DFT results

When Ca1 K1 O5 Re1 [P4/nmm] is calculated with r²SCAN, the density is 3.95 g/cm³, the energy above competing phases is -1 meV/atom and the cohesive energy is 5.43 eV/atom.
We ran r²SCAN on F27 Nb4 Sc4 [I4/mmm] and found that its volume is 15.3 Å³ per atom.
When Ca1 O4 W1 [P2/c] is calculated with r²SCAN, the density is 6.27 g/cm³ and the cohesive energy is 6.41 eV/atom. Experiment gives Ca1 O4 W1 (scheelite, I41/a) a density of 6.1 g/cm³ (specific gravity).
When RbInTe2 [I4/mcm] is calculated with HSE, the calculated least direct gap is 2.18 eV and the calculated band gap with spin-orbit coupling is 1.63 eV.
We ran r²SCAN on Mg2 O5 Sc2 [Cmcm] and found that its volume is 10.6 Å³ per atom.
We ran r²SCAN, against HSE06's band edges on the N_{O} defect in O3 Sb1 Sc1 [R3m] and found that its defect's acceptor level, above the valence-band top is 1.89 eV and its depth of N's deepest level is 1.89 eV.
We ran r²SCAN on ordered Mg0.5Cd0.5As2 [F222] and found that its formation energy is -0.28 eV per atom.
When Si3 Ti2 Zr3 [Pnma] is calculated with r²SCAN, the formation energy is -0.75 eV per atom.
We ran HSE06, with the vacuum from r²SCAN+rVV10 on the (011) surface of Cr1 Ni1 O4 [Cmcm] and found that its electron affinity by HSE06 at the most stable face is 5.50 eV.
We ran HSE on Br3 Cs2 F2 In1 [P4/mmm] and found that its calculated least direct gap is 4.02 eV and its calculated band gap with spin-orbit coupling is 3.84 eV.
We ran r²SCAN on Ni3 Sc1 [Cmcm] and found that its largest atomic moment is 0.57 μB, its magnetisation is 0.15 T, its size of the spin polarisation at Fermi level is 32 % and its lead of parallel spins over the best other order is 18 meV per magnetic atom.
We ran r²SCAN on Hf2 Li2 Mg1 N4 [P63/mmc] and found that its formation energy is -1.46 eV per atom.
When Th3Pd20Ge6 [Fm-3m] is calculated with r²SCAN, the shear modulus is 32 GPa and the Young's modulus is 91 GPa.
When C6 Ta2 Y2 Zr3 [R-3m] is calculated with r²SCAN, the shear modulus is 53 GPa and the Young's modulus is 143 GPa.
When Cr2GaN [P63/mmc] is calculated with r²SCAN, the formation energy is -0.46 eV per atom.
When Ga1 O1 [Pnnm] is calculated with HSE, the calculated least direct gap is 2.61 eV, the density is 4.57 g/cm³ and the energy above competing phases is 24 meV/atom.
We ran r²SCAN on Al1 Mo1 Tc2 [Fm-3m] and found that its volume is 14.5 Å³ per atom.
We ran r²SCAN on Ge2 Na1 O12 Sr3 Ta2 [Pn-3m] (remark: the magnetic order is undecided) and found that its largest atomic moment is 0.20 μB, its magnetisation is 0.05 T, its size of the spin polarisation at Fermi level is 99 % and its lead of parallel spins over the best other order is 2 meV per magnetic atom.
We ran r²SCAN on Mn3B4 [Immm] and found that its formation energy is -0.39 eV per atom. In the lab, it shows a formation enthalpy of -236.4 kJ/mol (orthorhombic, 298 K).
We ran HSEsol on ZrTaRu2 [P4/mmm] and found that its net magnetic moment is 0.06 μB per atom.
When the (102) surface of Be1 Mg2 Se4 Zn1 [I-4] is calculated with r²SCAN, the surface energy is 0.49 J/m².
When Mn2 Pa1 [Cmcm] is calculated with r²SCAN, the density is 10.75 g/cm³, the energy above competing phases is -32 meV/atom, the cohesive energy is 4.28 eV/atom and the states at Fermi level is 0.90 per eV per atom.
We ran r²SCAN on the (001) surface of Sn(PO4)(OH)·H2O [P-1] and found that its ionization potential is 6.45 eV.
We ran revTPSS on Cd1 Ga4 Pt4 Si3 [R3m] and found that its net magnetic moment is 0.00 μB per atom.